Crystal & Space group & Case & Theory & Result \\
\hline
Sc2C & P-3m1 & at 16 GPa & AM05 & near-Fermi-level density of states (DOS, window half-width ≈ 0.2 eV) 0.823 states/eV per atom; mean carrier speed at the Fermi energy 2.029 10⁵ m/s \\
PtCuPTe2 & Cmc21 & - & mBEEF & near-Fermi-level density of states (DOS, window half-width ≈ 0.2 eV) 0.209 states/eV per atom \\